{"formula": "Tb2Cu2In", "sg": "#127", "case": "(2 0 1)-oriented surface, top layer Cu, then Tb", "xc": "DFT (r2SCAN)", "average surface stress (fxx + fyy)/2 (positive in tension) [N/m]": 0.8}
{"formula": "Cs2PdSb2", "sg": "#63", "case": "(0 1 0)-oriented surface, top layer Cs, then CsSb2", "xc": "r2SCAN+rVV10", "average surface stress (fxx + fyy)/2 (positive in tension) [N/m]": 0.3}